formula & space group & case & theory & remark & result & measured \\
\hline
YGa3Al2 intermetallic & P-3m1 & (10-10)-oriented surface, 3.9 Å slab & MS0 & doubtful: it includes the strain energy of another functional's geometry & E_surf 1.2 J m⁻² & - \\
BaMnIn3 intermetallic & Pm-3m & - & DFT-r2SCAN & - & bulk elastic modulus 44 GPa & - \\
iron silver oxide (FeAgO4) & I41/a & - & DFT-PBEsol & - & density of states N(E) averaged over approximately EF ± 0.4 eV 0.489 states/eV per atom & - \\
TbB2 & - & (11-20) film, about 8 Å thick & DFT-PBEsol & - & density of states N(E) averaged over approximately EF ± 0.2 eV 1.980 states/eV per atom; spin polarization P close to the Fermi level -82.07 %; highest spin magnetic moment among all atomic sites 6.058 μ_B & - \\
Cu2O & Pn-3m & (311) surface, 7.6 Å film & DFT-HSE06 & - & CBM depth below vacuum 5.0 eV & Cu2O (cuprite, Pn-3m): electron affinity 3.1 eV (300 K, approximate) \\
MoRu7 & P-6m2 & (11-20) surface, 4.1 Å film & DFT-PBEsol & - & electron work function 4.5 eV & - \\
hafnium nickel germanide (HfNiGe2) & P4/nmm & - & DFT-PBEsol & - & density of states N(E) averaged over approximately EF ± 0.4 eV 0.600 states/eV per atom & - \\
Cu4Zn5 intermetallic & I4/mmm & Cd replacing Zn (CdZn) (next to 6 Cu and 6 Zn), 1-in-15 replacement & SOGGA & doubtful: it includes the strain energy of another functional's geometry & substitution energy 0.6 eV & - \\
Fe6CoNi3 intermetallic & P4mm & Ag replacing Fe (AgFe) (site 1 of 6), 16.7% Ag doping & WC & - & M_tot per cell 17.32 μ_B; highest spin magnetic moment among all atomic sites 2.816 μ_B & - \\
ordered HfAs0.5P0.5 & R3m & (11-20)-oriented surface, 10.9 Å slab & DFT-PBEsol & - & E_surf 2.0 J m⁻² & - \\
IrCo intermetallic & P-3m1 & - & PET-OMat-S (machine-learned potential) & - & enthalpy of formation 0.1 eV per atom & - \\
Ru3Co3Rh2 & Pmm2 & - & DFT-r2SCAN & - & calculated band-gap energy 0.0 eV & - \\